compound, symmetry, method, result
ZrV2W3Si3, Amm2, DFT-PBEsol, theoretical band gap E_g 0.0 eV
Ga2AlInO6, R3, DFT (LDA), effective mass of electrons 0.25 m_0